Computed values

| Formula | Symmetry | Functional | Volume [Å³ per atom] |
|---|---|---|---|
| Th2SbP2 | P4/nmm, No. 129 | rev-vdW-DF2 | 25 |